First-principles data

## Ag2 Ba1 Se1 Sn1 Te3 (space group P1, #1)
r²SCAN results
mean electron effective mass: 0.34 m_e

## Pb4 S1 Se3 Sn1 Te1 (space group Pm, #6)
r²SCAN results
remark: doubtful: the gap is so narrow that the bands may be inverted
mean electron effective mass: 0.23 m_e

## Mg1 Mo1 O6 Te1 (space group P2₁2₁2, #18)
optB88-vdW results
mean electron effective mass: 1.64 m_e

## Cd1 O4 Rb2 Zn2 (space group C2/m, #12)
PBEsol results
mean electron effective mass: 0.31 m_e

## Al5 P3 Sb2 (space group Imm2, #44)
r²SCAN+rVV10 results
remark: doubtful
mean electron effective mass: 0.33 m_e

## Ge6 Se8 Sn1 (space group R3̄, #148), atomically thin sheet, 2-layer
rVV10 results
mean electron effective mass: 0.66 m_e

## hafnium disulfide (HfS₂) (space group R3̄m, #166), atomically thin sheet, 3-layer
r²SCAN+D3(BJ) results
mean electron effective mass: 0.44 m_e

## BeZn3TeS3 (space group R3m)
PBEsol results
mean electron effective mass: 0.24 m_e

## Na2TlPO4 (space group I-42m)
r²SCAN+D3(BJ) results
mean electron effective mass: 0.67 m_e

## Be1 Cd1 Hg3 S1 Te4 (space group Pm, #6)
HSE06 results
mean electron effective mass: 0.06 m_e

## As4 Be1 Ge1 Si1 Zn1 (space group I4̄, #82)
WC results
mean electron effective mass: 0.30 m_e

## germanium selenide (GeSe) (space group R3̄m, #166), atomically thin sheet, 2-layer
LDA results
remark: doubtful
mean electron effective mass: 0.26 m_e